DFT results

r2SCAN with semicore states gives a Ga atom (bonded to 5 O at 1.89 to 1.99 Å) in amorphous Ga2O3 (defect-free, quenched sample 2) (remark: such values missed their lab check; a learned potential made the glass) a ⁷¹Ga quadrupole coupling C_Q (eQV_zz/h) of 15.4 MHz.

HSE06 on r2SCAN geometries gives a Ga atom (bonded to 4 O and 1 H; to 5 O without the defect; 1.93 Å from the defect) at an O vacancy holding one H (charge +1; as H on metal; the missing O was bonded to 2 In and 2 Ga; nearest metals Ga at 1.8 Å, Ga at 2.0 Å, In at 2.3 Å, In at 2.4 Å and Ga at 3.4 Å) in amorphous multicomponent oxide with In, Ga and Zn cations in a mole ratio of 4:1:1 (remark: such values missed their lab check; a learned potential made the glass) a ⁷¹Ga quadrupole coupling C_Q (eQV_zz/h) of 38.4 MHz.

LAK on r2SCAN geometries gives a Ga atom (bonded to 4 O; 3.01 Å from the defect) at an O vacancy holding one H (charge +1; as H on metal; the missing O was bonded to 1 Ga and 2 Zn; nearest metals Ga at 1.9 Å, Zn at 2.1 Å, Zn at 2.2 Å, Zn at 3.0 Å and Ga at 3.0 Å) in low-density amorphous structure of InGaZnO4 at 5.24 grams per cubic centimetre (remark: such values missed their lab check; a learned potential made the glass; includes a lasting rearrangement of the glass; the sign means little, as η is near 1) a ⁷¹Ga quadrupole coupling C_Q (eQV_zz/h) of 14.8 MHz.

LAK on r2SCAN geometries gives a Ga atom (bonded to 4 O; 3.77 Å from the defect) at interstitial H (charge +1; as a hydroxyl; nearest metals Zn at 2.3 Å, Zn at 2.3 Å, In at 2.6 Å, In at 2.9 Å and In at 3.0 Å) in amorphous multicomponent oxide with In, Ga and Zn cations in a mole ratio of 3:1:2 (remark: such values missed their lab check; a learned potential made the glass; the sign means little, as η is near 1) a ⁷¹Ga quadrupole coupling C_Q (eQV_zz/h) of 14.1 MHz.

r2SCAN with semicore states gives a Ga atom (bonded to 4 O at 1.80 to 1.94 Å) in non-crystalline In-Ga oxide of metal composition In:Ga = 1:5 (defect-free, melt-quenched sample 2) (remark: such values missed their lab check; a learned potential made the glass) a ⁷¹Ga quadrupole coupling C_Q (eQV_zz/h) of -24.9 MHz.

r2SCAN predicts that a Ga atom (with a share of the trapped electrons; neighbours O at 1.90, 1.91 and 1.99 Å; nearest metal In at 2.60 Å; 4.14 Å from the defect) at interstitial H (charge -1; as a hydroxyl; nearest metals In at 2.4 Å, In at 2.5 Å, In at 2.6 Å, Ga at 2.8 Å and In at 3.1 Å) in non-crystalline In-Ga oxide of metal composition In:Ga = 2:1 (remark: such values missed their lab check; a learned potential made the glass; the structure isn't a minimum in HSE06; it may ionize in a larger cell; metals trap two of the electrons, and in HSE06 such forms are almost never as stable as charge +1) has a ⁷¹Ga quadrupole coupling C_Q (eQV_zz/h) of 21.3 MHz and a η (EFG) of 0.66.

HSE06 on r2SCAN geometries gives a Ga atom (bonded to 4 O; 3.96 Å from the defect) at an O vacancy (charge +2; the missing O was bonded to 2 In, 1 Ga and 1 Zn; nearest metals Ga at 2.1 Å, In at 2.4 Å, In at 2.5 Å, Zn at 2.7 Å and In at 3.0 Å) in amorphous In-Ga-Zn oxide (In:Ga:Zn = 4:2:3) (remark: such values missed their lab check; a learned potential made the glass) a ⁷¹Ga quadrupole coupling C_Q (eQV_zz/h) of 16.3 MHz.

HSE06 on r2SCAN geometries gives a Ga atom (bonded to 4 O; 3.58 Å from the defect) at an O vacancy holding one H (charge -1; as H on metal; the missing O was bonded to 2 In and 1 Ga; nearest metals In at 1.4 Å, In at 1.8 Å, Ga at 2.3 Å, Zn at 3.4 Å and Zn at 3.4 Å) in amorphous In-Ga-Zn oxide (In:Ga:Zn = 1:3:2) (remark: such values missed their lab check; a learned potential made the glass; metals trap two of the electrons, and in HSE06 such forms are almost never as stable as charge +1; the sign means little, as η is near 1) a ⁷¹Ga quadrupole coupling C_Q (eQV_zz/h) of 14.7 MHz.

HSE06 on r2SCAN geometries gives a Ga atom (neighbours O at 1.82, 1.83, 1.86 and 1.94 Å; nearest metal In at 2.91 Å; 2.67 Å from the defect) at interstitial H (charge +1; as a hydroxyl; nearest metals Zn at 2.4 Å, In at 2.6 Å, Ga at 2.7 Å, In at 3.1 Å and In at 3.1 Å) in amorphous multicomponent oxide with In, Ga and Zn cations in a mole ratio of 3:1:1 (remark: such values missed their lab check; a learned potential made the glass) a ⁷¹Ga quadrupole coupling C_Q (eQV_zz/h) of -22.1 MHz and a η (EFG) of 0.79.

LAK on r2SCAN geometries gives a Ga atom (bonded to 4 O; 3.65 Å from the defect) at an O vacancy holding two H (charge 0; as two H on metals; the missing O was bonded to 2 In and 1 Ga; nearest metals Ga at 1.9 Å, In at 2.1 Å, In at 2.2 Å, Ga at 3.6 Å and In at 3.7 Å) in non-crystalline In-Ga oxide of metal composition In:Ga = 1:1 (remark: such values missed their lab check; a learned potential made the glass) a ⁷¹Ga quadrupole coupling C_Q (eQV_zz/h) of -18.0 MHz.

LAK on r2SCAN geometries gives a Ga atom (bonded to 4 O; to 6 O without the defect; 2.32 Å from the defect) at an O vacancy (charge 0; the missing O was bonded to 4 Ga; nearest metals Ga at 1.8 Å, Ga at 2.1 Å, Ga at 2.3 Å, Ga at 2.3 Å and Ga at 3.2 Å) in non-crystalline In-Ga oxide of metal composition In:Ga = 1:2 (remark: such values missed their lab check; a learned potential made the glass) a ⁷¹Ga quadrupole coupling C_Q (eQV_zz/h) of 28.0 MHz.

HSE06 on r2SCAN geometries predicts that a Ga atom (neighbours O at 1.83, 1.84 and 1.90 Å; H at 1.64 Å; nearest metal Zn at 2.84 Å; 1.64 Å from the defect) at an O vacancy holding two H (charge +2; as one H on metal and a hydroxyl; the missing O was bonded to 2 Ga and 1 Zn; nearest metals Ga at 1.8 Å, Ga at 1.9 Å, Zn at 2.1 Å, Ga at 2.5 Å and Ga at 3.7 Å) in amorphous multicomponent oxide with In, Ga and Zn cations in a mole ratio of 2:1:1 (remark: such values missed their lab check; a learned potential made the glass) has a ⁷¹Ga quadrupole coupling C_Q (eQV_zz/h) of 19.9 MHz and a η (EFG) of 0.60.

HSE06 on r2SCAN geometries gives a Ga atom (bonded to 4 O; 3.29 Å from the defect) at interstitial H (charge -1; as H on metal; nearest metals Zn at 1.9 Å, In at 2.0 Å, In at 2.2 Å, Zn at 3.2 Å and Ga at 3.3 Å) in amorphous multicomponent oxide with In, Ga and Zn cations in a mole ratio of 5:1:6 (remark: such values missed their lab check; a learned potential made the glass; usually not the lowest form at this charge) a ⁷¹Ga quadrupole coupling C_Q (eQV_zz/h) of 18.6 MHz.

HSE06 on r2SCAN geometries gives a Ga atom (bonded to 5 O at 1.89 to 1.94 Å) in non-crystalline Ga-Zn oxide of metal composition Ga:Zn = 5:1 (defect-free, melt-quenched sample 2) (remark: such values missed their lab check; a learned potential made the glass) a ⁷¹Ga quadrupole coupling C_Q (eQV_zz/h) of 14.5 MHz.

LAK on r2SCAN geometries gives a Ga atom (bonded to 4 O; 3.54 Å from the defect) at an O vacancy holding two H (charge 0; as two H on metals; the missing O was bonded to 1 Ga and 3 Zn; nearest metals Zn at 2.0 Å, Zn at 2.1 Å, Ga at 2.6 Å, Zn at 2.8 Å and Zn at 3.3 Å) in amorphous In-Ga-Zn oxide (In:Ga:Zn = 1:3:6) (remark: such values missed their lab check; a learned potential made the glass) a ⁷¹Ga quadrupole coupling C_Q (eQV_zz/h) of 15.7 MHz.

HSE06 on r2SCAN geometries gives a Ga atom (bonded to 4 O; 2.73 Å from the defect) at an O vacancy holding one H (charge +1; as H on metal; the missing O was bonded to 3 In and 1 Ga; nearest metals In at 1.9 Å, In at 2.2 Å, In at 2.6 Å, Ga at 2.7 Å and In at 3.8 Å) in amorphous multicomponent oxide with In, Ga and Zn cations in a mole ratio of 3:2:1 (remark: such values missed their lab check; a learned potential made the glass; the sign means little, as η is near 1) a ⁷¹Ga quadrupole coupling C_Q (eQV_zz/h) of -26.1 MHz.